First-principles data

With transition-state theory on r2SCAN+rVV10, we obtain for the reaction O-SiH2I* + H2O → O-SiH2(OH)* + HI (co-reactant's ligand exchange; following O-H* + SiH2I2 → O-SiH2I* + HI; the grafted Si is bonded to one O of the surface) on silanol-terminated SiO$_{2}$(101) in the α-cristobalite structure, α$_{OH}$ = 4.9 OH/nm² (single silanols only) (1.63 nm² cell) (remark: this method missed its lab check on barriers) a log10(rate/s⁻¹) per free site from the gas at 1 Torr, 100 °C of 2.4, a log10(rate/s⁻¹) per free site from the gas at 1 Torr, 200 °C of 2.1, a log10(rate/s⁻¹) per free site from the gas at 1 Torr, 300 °C of 1.9, a log10(rate/s⁻¹) per free site from the gas at 1 Torr, 400 °C of 1.7, a log10 k (s⁻¹) for barrier crossing from the adsorbed state, 100 °C of 4.4 and a log10 k (s⁻¹) for barrier crossing from the adsorbed state, 200 °C of 6.0.